Simulation summary

## orthorhombic YScAlN₃ [Imm2, no. 44], uniaxial strain ∥ [001]: +2.4%
r2SCAN results
effective mass of electrons: 0.34 mₑ

## rhombohedral Ba₂LaTaO₆ [R-3, no. 148], biaxially strained by +2% in the (0001) plane
PBE results
effective mass of electrons: 0.76 mₑ

## monoclinic TiGe₂O₆ [C2, no. 5], uniaxial strain ∥ [001]: -3%
PBEsol results
effective mass of electrons: 1.27 mₑ

## rhombohedral KInS₂ [R-3m, no. 166]
PBE results
effective mass of electrons: 0.21 mₑ